Calculated properties

At the r2SCAN+rVV10 level, a neutral Ca monovacancy (V_Ca) in BaCaSn (#62) shows a change in total cell magnetization due to one vacancy of 0.95 μB.
At the r2SCAN+rVV10 level, a neutral Pd monovacancy (V_Pd) in Rb2Pd3S4 (#70) shows a change in total cell magnetization due to one vacancy of 0.00 μB.
According to r2SCAN+rVV10, a neutral Zr monovacancy (V_Zr) in BaZrTe3 (#62) has a change in total cell magnetization due to one vacancy of 0.00 μB.
According to r2SCAN, a neutral N vacancy in GaZr4N3 (P63/mmc) has a change in total cell magnetization due to one vacancy of 0.00 μB.
According to r2SCAN+rVV10, a neutral I monovacancy (V_I) in CsAuI2Cl (#139) has a change in total cell magnetization due to one vacancy of 1 μB.
At the r2SCAN level, a neutral Ga vacancy in NaPt4Ga2 (P42/mnm) shows a change in total cell magnetization due to one vacancy of 0.00 μB.
According to r2SCAN, a neutral In vacancy in Mn5Pd10In4Sb (R-3m) has a change in total cell magnetization due to one vacancy of 0.30 μB.
At the r2SCAN level, a neutral Pt monovacancy (V_Pt) in Pt3Ge2 (#62) shows a change in total cell magnetization due to one vacancy of 0.00 μB.
At the r2SCAN level, a neutral Co monovacancy (V_Co) in Fe3CoAl4 (#123) shows a change in total cell magnetization due to one vacancy of 1.26 μB.
According to HSE06, a neutral O vacancy in M'-YTaO4 (P2/c) has a change in total cell magnetization due to one vacancy of 0.00 μB.
According to r2SCAN, a neutral Co vacancy in Mn3Co (Cmcm) has a change in total cell magnetization due to one vacancy of -0.21 μB.
According to r2SCAN+rVV10, a neutral O monovacancy (V_O) in huntite-type thulium aluminum borate (remark: 4f moments left out) has a change in total cell magnetization due to one vacancy of 0.00 μB.
According to r2SCAN, a neutral O monovacancy (V_O) in lead zinc niobate (#8) has a change in total cell magnetization due to one vacancy of 0.00 μB.
According to r2SCAN, a neutral C monovacancy (v_C) in V2OsC (#194) has a change in total cell magnetization due to one vacancy of 0.00 μB.
According to r2SCAN, a neutral O monovacancy (V_O) in K2SrTa2O7 (#139) has a change in total cell magnetization due to one vacancy of 0.00 μB.
At the r2SCAN level, a neutral N vacancy in MgHf3N4 (Pm-3m) shows a change in total cell magnetization due to one vacancy of 0.00 μB.
According to r2SCAN, a neutral S monovacancy (V_S) in chalcopyrite silver indium sulfide has a change in total cell magnetization due to one vacancy of 0.00 μB.
At the r2SCAN level, a neutral Sr monovacancy (V_Sr) in Sr4As2O (#139) shows a change in total cell magnetization due to one vacancy of 0.00 μB.
At the r2SCAN level, a neutral Co monovacancy (V_Co) in Fe2Co2Al (#166) shows a change in total cell magnetization due to one vacancy of -1.45 μB.
According to r2SCAN, a neutral Cu monovacancy (V_Cu) in sulvanite-type copper niobium sulfide has a change in total cell magnetization due to one vacancy of 0.00 μB.
At the LDA level, a neutral Ga vacancy in V5Ga2C3 (R-3m) shows a change in total cell magnetization due to one vacancy of 0.00 μB.
According to r2SCAN+rVV10, a neutral Pb vacancy in Pb2WO5 (C2/m) has a change in total cell magnetization due to one vacancy of 0.00 μB.
At the r2SCAN+rVV10 level, a neutral Sb monovacancy (V_Sb) in RbSbSe2 (#15) shows a change in total cell magnetization due to one vacancy of 1 μB.
According to r2SCAN, a neutral Cu monovacancy (V_Cu) in KCu2S3 (#14) has a change in total cell magnetization due to one vacancy of 0.00 μB.
According to r2SCAN+U, a neutral vanadium monovacancy (v_V) in hexavanadium tridecaoxide (#12) has a change in total cell magnetization due to one vacancy of -5 μB.
At the r2SCAN+rVV10 level, a neutral Ag monovacancy (V_Ag) in ScAgPo2 (#164) shows a change in total cell magnetization due to one vacancy of 0.00 μB.
At the r2SCAN level, a neutral Ga vacancy in Au8Ga (Immm) shows a change in total cell magnetization due to one vacancy of 0.00 μB.
At the r2SCAN+U level, a neutral O vacancy in Er2NpO6 (P42/mnm) (remark: 4f moments left out) shows a change in total cell magnetization due to one vacancy of 2 μB.
At the r2SCAN level, a neutral O monovacancy (V_O) in calcite-type gallium borate (#167) shows a change in total cell magnetization due to one vacancy of 0.00 μB.
According to r2SCAN, a neutral Al monovacancy (V_Al) in Nb3AlC2 (#194) has a change in total cell magnetization due to one vacancy of 0.00 μB.
According to r2SCAN+rVV10, a neutral O monovacancy (V_O) in weberite-type Na2Te2O7 has a change in total cell magnetization due to one vacancy of 0.00 μB.
At the r2SCAN level, a neutral O vacancy in La2ZnO4 (Pnma) shows a change in total cell magnetization due to one vacancy of 0.00 μB.